Relaxed structures from a DFT study of these cases:
- H in place of one Al atom in the top plane of the Al(111) surface; H sits at the side of the vacancy
- H in place of one Al atom 2.4 Å below the Al(111) surface; H sits at the side of the vacancy
- H in place of one Al atom 4.7 Å below the Al(111) surface; H sits at the side of the vacancy

They can include metastable forms, forms that only their symmetry keeps from distorting, and reference structures, such as a clean host or a free molecule. Many lattices were held, and may come from another functional. Learned potentials proposed many of the starting structures, and made any amorphous part.

A slab (41 Al and 1 H atoms), relaxed in rev-vdW-DF2 with the first 14 atoms held:
42
Lattice="7.553 0 0 -3.7765 6.5411 0 0 0 25.2" pbc="T T F"
Al 4.316 0.623 5.5
Al -0.54 1.557 5.5
Al 2.158 2.492 5.5
Al 4.856 3.426 5.5
Al 0 4.361 5.5
Al 2.697 5.295 5.5
Al -2.158 6.23 5.5
Al 5.935 0.311 7.831
Al 1.079 1.246 7.831
Al 3.776 2.18 7.831
Al -1.079 3.115 7.831
Al 1.618 4.049 7.831
Al 4.316 4.984 7.831
Al -0.54 5.918 7.831
Al 2.687 0.932 10.142
Al 5.384 1.873 10.148
Al 0.541 2.809 10.14
Al 3.233 3.736 10.138
Al -1.627 4.673 10.14
Al 1.067 5.612 10.139
Al -3.773 6.539 10.145
Al -0.576 1.559 12.502
Al 2.125 2.482 12.549
Al 4.832 3.436 12.534
Al -0.014 4.37 12.55
Al 2.678 5.279 12.525
Al -2.165 6.235 12.537
Al 4.301 0.622 12.554
Al 3.767 2.206 14.849
Al -1.095 3.087 14.834
Al 5.957 0.283 14.896
Al 1.019 1.21 14.902
Al 1.614 4.047 14.868
Al 4.313 5.033 14.903
Al -0.57 5.952 14.917
Al 2.57 1.035 17.201
Al 5.347 1.779 17.221
Al 0.431 2.814 17.21
Al 3.255 3.789 17.216
Al -1.659 4.686 17.224
Al 1.11 5.578 17.192
H -1.901 6.23 18.126

A slab (41 Al and 1 H atoms), relaxed in rev-vdW-DF2 with the first 14 atoms held:
42
Lattice="7.553 0 0 -3.7765 6.5411 0 0 0 25.2" pbc="T T F"
Al 4.316 0.623 5.5
Al -0.54 1.557 5.5
Al 2.158 2.492 5.5
Al 4.856 3.426 5.5
Al 0 4.361 5.5
Al 2.697 5.295 5.5
Al -2.158 6.23 5.5
Al 5.935 0.311 7.831
Al 1.079 1.246 7.831
Al 3.776 2.18 7.831
Al -1.079 3.115 7.831
Al 1.618 4.049 7.831
Al 4.316 4.984 7.831
Al -0.54 5.918 7.831
Al 5.395 1.869 10.143
Al 0.544 2.801 10.128
Al 3.241 3.74 10.135
Al 1.078 5.604 10.13
Al 3.773 6.525 10.144
Al 2.696 0.941 10.153
Al -1.609 4.672 10.152
Al 4.313 0.603 12.54
Al -0.529 1.568 12.497
Al 4.873 3.426 12.536
Al -2.174 6.235 12.498
Al 2.176 2.531 12.571
Al 0.025 4.361 12.565
Al 2.678 5.289 12.567
Al 5.957 0.313 14.839
Al -0.602 5.88 14.841
Al 1.117 1.34 14.852
Al 3.798 2.187 14.864
Al -0.986 3.136 14.856
Al 4.227 4.968 14.86
H 1.102 5.516 15.583
Al 2.727 0.917 17.228
Al 0.562 2.742 17.23
Al 3.257 3.684 17.195
Al -1.602 4.634 17.239
Al 5.426 1.826 17.256
Al 3.798 6.492 17.254
Al 1.096 5.52 17.416

A slab (41 Al and 1 H atoms), relaxed in rev-vdW-DF2 with the first 14 atoms held:
42
Lattice="7.553 0 0 -3.7765 6.5411 0 0 0 25.2" pbc="T T F"
Al 4.316 0.623 5.5
Al -0.54 1.557 5.5
Al 2.158 2.492 5.5
Al 4.856 3.426 5.5
Al 0 4.361 5.5
Al 2.697 5.295 5.5
Al -2.158 6.23 5.5
Al 5.935 0.311 7.831
Al 1.079 1.246 7.831
Al 3.776 2.18 7.831
Al -1.079 3.115 7.831
Al 1.618 4.049 7.831
Al 4.316 4.984 7.831
Al -0.54 5.918 7.831
Al 0.004 0.014 10.134
Al 2.713 0.921 10.137
Al -1.633 4.661 10.136
Al 5.396 1.868 10.157
Al 0.545 2.809 10.164
Al 3.229 3.732 10.164
Al 1.083 5.597 10.162
Al 4.331 0.567 12.546
Al -0.504 1.571 12.544
Al 4.823 3.423 12.547
Al -2.153 6.216 12.513
Al 2.209 2.412 12.568
Al -0.074 4.34 12.563
Al 2.738 5.35 12.561
H 1.623 4.035 13.242
Al 5.889 0.241 14.893
Al 1.138 1.262 14.9
Al 3.766 2.223 14.893
Al -1.005 3.071 14.891
Al 4.255 4.988 14.898
Al -0.528 5.827 14.899
Al 0.57 2.785 17.22
Al 3.223 3.745 17.218
Al 1.06 5.565 17.223
Al 2.704 0.939 17.307
Al 5.396 1.849 17.312
Al -1.603 4.635 17.303
Al 3.754 6.517 17.31

A slab (41 Al and 1 H atoms), relaxed in rev-vdW-DF2 with the first 14 atoms held:
42
Lattice="7.553 0 0 -3.7765 6.5411 0 0 0 25.2" pbc="T T F"
Al 4.316 0.623 5.5
Al -0.54 1.557 5.5
Al 2.158 2.492 5.5
Al 4.856 3.426 5.5
Al 0 4.361 5.5
Al 2.697 5.295 5.5
Al -2.158 6.23 5.5
Al 5.935 0.311 7.831
Al 1.079 1.246 7.831
Al 3.776 2.18 7.831
Al -1.079 3.115 7.831
Al 1.618 4.049 7.831
Al 4.316 4.984 7.831
Al -0.54 5.918 7.831
Al 0.001 0.002 10.114
Al 0.538 2.802 10.102
Al 3.232 3.737 10.116
Al -1.618 4.669 10.117
Al 2.712 0.928 10.164
Al 5.381 1.862 10.162
Al 1.076 5.621 10.165
Al -0.575 1.562 12.496
Al 2.161 2.46 12.495
Al 4.825 3.391 12.486
Al 0.019 4.381 12.498
Al 2.68 5.333 12.487
Al -2.121 6.221 12.487
H 4.313 0.621 13.996
Al 5.968 0.317 14.764
Al 1.108 1.236 14.801
Al 3.75 2.207 14.763
Al -1.106 3.09 14.802
Al 1.607 4.08 14.801
Al 4.313 4.981 14.81
Al -0.555 5.882 14.765
Al 2.717 0.932 17.135
Al 5.382 1.848 17.138
Al 1.066 5.626 17.136
Al 0.537 2.802 17.167
Al 3.239 3.737 17.179
Al -1.625 4.673 17.179
Al 3.773 6.535 17.173

A slab (41 Al and 1 H atoms), relaxed in rev-vdW-DF2 with the first 14 atoms held:
42
Lattice="7.553 0 0 -3.7765 6.5411 0 0 0 25.2" pbc="T T F"
Al 4.316 0.623 5.5
Al -0.54 1.557 5.5
Al 2.158 2.492 5.5
Al 4.856 3.426 5.5
Al 0 4.361 5.5
Al 2.697 5.295 5.5
Al -2.158 6.23 5.5
Al 5.935 0.311 7.831
Al 1.079 1.246 7.831
Al 3.776 2.18 7.831
Al -1.079 3.115 7.831
Al 1.618 4.049 7.831
Al 4.316 4.984 7.831
Al -0.54 5.918 7.831
Al 7.52 0.001 10.124
Al 2.629 0.933 10.145
Al 5.429 1.924 10.146
Al 0.539 2.801 10.113
Al 3.249 3.707 10.126
Al -1.602 4.695 10.126
Al 1.108 5.545 10.145
H 4.315 0.621 10.835
Al -0.58 1.565 12.511
Al 2.174 2.451 12.51
Al 4.846 3.395 12.501
Al 0.028 4.393 12.511
Al 2.676 5.322 12.502
Al -2.127 6.236 12.501
Al 5.908 0.327 14.761
Al 1.072 1.245 14.819
Al 3.784 2.156 14.761
Al -1.079 3.13 14.817
Al 1.628 4.048 14.817
Al 4.316 4.989 14.813
Al -0.515 5.943 14.758
Al 2.681 0.93 17.195
Al 5.396 1.897 17.198
Al 0.541 2.811 17.2
Al 3.266 3.729 17.165
Al -1.618 4.711 17.164
Al 1.096 5.605 17.192
Al 3.748 6.531 17.166
